DFT results

orthorhombic GaO(OH) (gallium oxyhydroxide) (Pca2_1, no. 29) | HSE06 hybrid DFT | calculated minimum direct band gap 5.21 eV [observed: GaO(OH) (α, orthorhombic, Pnma): optical gap 5.27 eV (direct allowed, sol-gel film on quartz annealed at 300 C, UV-VIS absorption)]
orthorhombic H5 Pt1 Sm1 (Pmc2_1, no. 26) | r2SCAN meta-GGA (remark: 4f levels left out) | calculated minimum direct band gap 1.07 eV
orthorhombic S4 Sn1 Zn2 (Imma, no. 74) | HSE06 hybrid DFT | calculated minimum direct band gap 1.39 eV
monoclinic Bi5 La3 O8 Te4 (Cm, no. 8) | HSE06 hybrid DFT | calculated minimum direct band gap 1.35 eV
monoclinic Ag2 Au1 Bi2 Cs3 (C2/m, no. 12) | DFT (PBE) | calculated minimum direct band gap 1.36 eV
monoclinic As4 F2 O9 Si2 (C2, no. 5) | DFT (PBE) | calculated minimum direct band gap 4.77 eV
tetragonal Ba1 F6 Sr2 (I4/mmm, no. 139) | PBE0 | calculated minimum direct band gap 9.55 eV | D_calc 4.50 g/cm^3 | energy relative to the most stable decomposition products 13 meV/atom
weissbergite (thallium antimony sulfide) | HSE06 hybrid DFT | calculated minimum direct band gap 1.89 eV [observed: smallest direct gap 1.69 eV (300 K, reflectivity)]
orthorhombic Cl5 Cu1 K1 Tl3 (Amm2, no. 38) | HSE06 hybrid DFT | calculated minimum direct band gap 2.69 eV
rhombohedral Ca1 Hf1 O6 Y2 (R3, no. 146) | r2SCAN meta-GGA | calculated minimum direct band gap 5.26 eV
monoclinic LiTcO4 (lithium pertechnetate) (C2/c, no. 15) | HSE06 hybrid DFT | calculated minimum direct band gap 4.51 eV
orthorhombic Br1 Cs1 Mg6 Se6 (Imm2, no. 44) | r2SCANh | calculated minimum direct band gap 3.81 eV | D_calc 3.47 g/cm^3 | energy relative to the most stable decomposition products 44 meV/atom